Computed values

Compound; Space group; Case; Functional; Remark; Ionization potential [eV]
orthorhombic AgGaTeS(1 0 1); I212121, #24; Te termination above Ga, from the bulk band edges; r²SCAN+rVV10; -; 5.51
monoclinic Ca2MgMoO6(1 0 -1); P21/c, #14; O termination above O, from the bulk band edges; DFT-r2SCAN; -; 7.12
tetragonal Ba2SrWO6(0 0 1); I4/m, #87; SrWO4 termination above O, from the bulk band edges; DFT-HSE06; -; 6.22
TlTmS2; R-3m; (10-110) surface, ending in S over TlTm, from the bulk band edges; DFT-HSE06; 4f levels left out; 4.91
monoclinic GeNTe(0 0 1); C2/m, #12; N termination above N, from the bulk band edges; r²SCAN+rVV10; -; 4.04
triclinic Sr4PtZr3O12(0 0 1); P-1, #2; Sr2O2 termination above 2 O, from the bulk band edges; DFT-HSE06; -; 4.31
tetragonal Ta4Rh5Sb5(3 1 2); I-4, #82; Sb (out of RhSb) termination above Ta2Rh3Sb (out of Ta4Rh4Sb4) and RhSb, from the bulk band edges; DFT-r2SCAN; -; 4.75
monoclinic CaSn(AsO4)2(1 1 -2); C2/m, #12; O termination above O, from the bulk band edges; DFT-HSE06; -; 8.72
tetragonal Nb2RuPdSn2(1 1 0); I-42d, #122; Nb2RuPdSn2 termination above Nb2RuPdSn2, from the bulk band edges; DFT-HSE06; -; 4.71
Hg2GeO4; Fddd; (111) surface, ending in Hg over O, from the bulk band edges; DFT-HSE06; -; 7.02
cubic barium yttrium oxide(1 1 1); Fd-3m, #227; a half layer of Y termination above Ba, from the bulk band edges; DFT-r2SCAN; -; 2.16
spinel magnesium chromite(1 0 0); -; a half layer of Cr termination above 2 O, from the bulk band edges; r²SCAN+U; -; 6.81